Computed values

Q: What does r2SCAN+rVV10 give for Cs2YSb4O12F (R-3)?
A: The elastic shear modulus is 27 GPa and the elastic modulus is 67 GPa.